| crystal | space group | functional | density of states within about 0.2 eV of the Fermi level [states/eV per atom] | mean Fermi velocity [10⁵ m/s] |
|---|---|---|---|---|
| cubic YAu2Cd | Fm-3m | v2-sregTM | 0.522 | 7.247 |